[PET-MAD-S 1.6 (machine-learned potential)] ordered Mg0.5Cd0.5Te0.5S0.5 [Pm, #6], sheared by +1.8% between the [001] and [010] axes: elastic strain energy = 0.263 meV atom⁻¹, shear stress = 0.176 GPa
[TM] Li3NbO4 [I4/mmm, #139], +1.5% (110) biaxial strain, out-of-plane dimension fixed: elastic strain energy = 2.955 meV atom⁻¹, half-trace of the in-plane stress tensor (compression negative) = 4.287 GPa
[r2SCAN] HgGa2S2Se2 [C2, #5], sheared by +3% between the [100] and [010] axes: elastic strain energy = 2.121 meV atom⁻¹, shear stress = 0.923 GPa
[rVV10] ZrMo2O8 [C2/m, #12], sheared by +3.38% between the [100] and [010] axes: elastic strain energy = 2.158 meV atom⁻¹, shear stress = 1.345 GPa
[BEEF-vdW] ordered In0.5Ga0.5S0.5Te0.5 [P-3m1, #164], -1.5% (0001) biaxial strain, out-of-plane dimension fixed: elastic strain energy = 3.310 meV atom⁻¹, half-trace of the in-plane stress tensor (compression negative) = -1.084 GPa
[rigid-ion Morse (force field)] high-temperature hexagonal BaAl2O4, uniaxial strain ε = +0.75% along [1-100]: elastic strain energy = 0.176 meV atom⁻¹, axial stress under uniaxial loading (tensile positive) = 0.506 GPa
[PBEsol] ordered In0.4Ga0.6P0.4As0.6 [Imm2, #44], under biaxial strain of +2% in the (001) plane: elastic strain energy = 5.749 meV atom⁻¹, half-trace of the in-plane stress tensor (compression negative) = 1.898 GPa
[r2SCAN] CaBi2HfO6 [R3, #146], under biaxial strain of -1.2% in the (0001) plane: elastic strain energy = 2.950 meV atom⁻¹, half-trace of the in-plane stress tensor (compression negative) = -2.681 GPa
[r2SCAN+D3(BJ)] AlSiS [R-3m, #166], under biaxial strain of +0.75% in the (0001) plane: elastic strain energy = 1.198 meV atom⁻¹, half-trace of the in-plane stress tensor (compression negative) = 1.219 GPa
[LAK] Zr2N2O [I4/mmm], +1.6% biaxial strain in the (001) plane, other dimensions held: elastic strain energy = 8.130 meV atom⁻¹, half-trace of the in-plane stress tensor (compression negative) = 4.774 GPa
[PET-MAD-S 1.6+D3(BJ) (machine-learned potential)] AuPS2 [Pm, #6], +2% (100) biaxial strain, out-of-plane dimension fixed: elastic strain energy = 5.884 meV atom⁻¹, half-trace of the in-plane stress tensor (compression negative) = 2.064 GPa
[LDA] Mg3ZnO4 [Pm-3m], +1% biaxial strain in the (001) plane: elastic strain energy = 2.127 meV atom⁻¹, half-trace of the in-plane stress tensor (compression negative) = 3.665 GPa
[PET-MAD-S 1.6 (machine-learned potential)] zincblende CdTe [F-43m, #216], uniaxial strain ε = +0.5% along [111]: elastic strain energy = 0.019 meV atom⁻¹, axial stress under uniaxial loading (tensile positive) = 0.129 GPa
[PBEsol] monoclinic Ba2BiTaO6, +3% (100) biaxial strain, out-of-plane dimension fixed: elastic strain energy = 26.70 meV atom⁻¹, half-trace of the in-plane stress tensor (compression negative) = 8.472 GPa
[MACE-MPA-0 (machine-learned potential)] 3R beta-CuCNS [R3m], +2% uniaxial strain along [11-20], other dimensions held: elastic strain energy = 0.979 meV atom⁻¹, axial stress under uniaxial loading (tensile positive) = 0.868 GPa
[PBEsol] Sn2Si3Ge5 [R3m], +2.25% shear strain between [0001] and [1-100]: elastic strain energy = 1.429 meV atom⁻¹, shear stress = 0.843 GPa
[PBEsol] MgZrTeO6 [P312], +3% biaxial strain in the (11-20) plane: elastic strain energy = 10.19 meV atom⁻¹, half-trace of the in-plane stress tensor (compression negative) = 3.893 GPa
[PBEsol] InAl3N3P [Pm], -0.75% biaxial strain in the (001) plane: elastic strain energy = 1.423 meV atom⁻¹, half-trace of the in-plane stress tensor (compression negative) = -2.103 GPa
[r2SCAN] CsKIn2O2 [Cm], +1.2% shear strain between [001] and [010]: elastic strain energy = 0.203 meV atom⁻¹, shear stress = 0.209 GPa
[MACE-MPA-0 (machine-learned potential)] B2 AuMg, under biaxial strain of +0.75% in the (001) plane: elastic strain energy = 0.398 meV atom⁻¹, half-trace of the in-plane stress tensor (compression negative) = 0.472 GPa
[AM05] TaAs [I41md, #109], uniaxial strain ε = +1% along [001]: elastic strain energy = 1.015 meV atom⁻¹, axial stress under uniaxial loading (tensile positive) = 1.784 GPa
[r2SCAN+D3(BJ)-ATM] Mg2TiO4 [P-3m1], +4.5% shear strain between [1-100] and [0001]: elastic strain energy = 3.140 meV atom⁻¹, shear stress = 2.045 GPa
[MACE-MPA-0+D3(BJ) (machine-learned potential)] MgCd3O4 [P-43m], +0.75% uniaxial strain along [110]: elastic strain energy = 0.161 meV atom⁻¹, axial stress under uniaxial loading (tensile positive) = 0.447 GPa
[HSE12] Ga3Al2N4P [R3m, #160], under biaxial strain of +1% in the (10-10) plane: elastic strain energy = 2.720 meV atom⁻¹, half-trace of the in-plane stress tensor (compression negative) = 3.524 GPa